With DFT-r2SCAN, we obtain for Sc impurity at the bcc Mo Σ9 (114)[1-10] symmetric tilt GB (segregant areal density 1.19 nm^-2) (remark: this method missed its lab check) a segregation energy from its most stable site in bulk Mo (negative if bound) (most stable site) of -1.38 eV.